Simulation summary

NbHfN [No. 65] by GGA-PBEsol -> formation energy -1.2 eV/atom
Zn₄Cu₆VTa [No. 139], at p = 20 GPa by r2SCAN meta-GGA -> cell volume per atom 12 Å3/atom
Cs₂SiS₃ [No. 12] by r2SCAN meta-GGA -> formation energy -1.4 eV/atom
ordered Cd₀.₂₅Zn₀.₇₅Se₀.₂₅Te₀.₅S₀.₂₅ [No. 6] by GGA-PBEsol -> calculated band gap 0.4 eV
ordered Cd₀.₂Hg₀.₄Zn₀.₄Se [No. 160], +3.6% (0001) biaxial strain by MS-PBEl -> cell volume per atom 28 Å3/atom
V6Pd2CuAu [Amm2], -3% uniaxial strain along [001], other dimensions held by r2SCAN meta-GGA -> nearest-neighbor distance averaged over all atoms 2.552 Å, minimum first-shell distance around Cu 2.612 Å, distance from Cu to its farthest first-shell neighbor 3.098 Å
TaBaNO₂ [No. 99] by GGA-PBEsol (remark: doubtful) -> mean clamped-ion dielectric constant 6.502, polarization-averaged long-wavelength refractive index 2.550
SnAlLi [No. 216], cell parameters taken from LiAlGe by DFT-LDA -> Hill-averaged Poisson ratio 0.332, aggregate compressional wave velocity VP 5.834 km s⁻¹, shear sound speed (polycrystalline) 2.928 km s⁻¹, ΘD (elastic) 378.6 K